Calculated properties

compound  symmetry  functional  result  lab value
Ni2CuMg3  P-3m1  PBEsol  atomic volume 14.1 A^3/atom  -
Ca3SiO5  P-43m  MACE-MPA-0 (machine-learned potential)  formation energy from the elements -3.11 eV per atom  Ca3SiO5 (phase not stated): formation enthalpy -2929.2 kJ/mol, or -3.3732 eV/atom (single crystal, 298 K)